Computed values

cubic KAl<sub>6</sub> (Pm-3m, #221) was studied in HSE06, where its bulk modulus B<sub>0</sub> equals 32 GPa. Within BEEF-vdW, rhombohedral LiYbSe<sub>2</sub> (R-3m, #166) (keeping the LiYbS<sub>2</sub> lattice) is found to have a bulk modulus B<sub>0</sub> of 80 GPa. cubic In<sub>6</sub>Al<sub>2</sub>O (Fm-3m, #225) (keeping the Sc<sub>6</sub>Al<sub>2</sub>O lattice) was studied in r2SCAN, where its bulk modulus B<sub>0</sub> equals 103 GPa. orthorhombic Y<sub>4</sub>Ga<sub>3</sub>Sn (Pmm2, #25) was studied in PET-OMat-S (machine-learned potential), where its bulk modulus B<sub>0</sub> equals 65 GPa.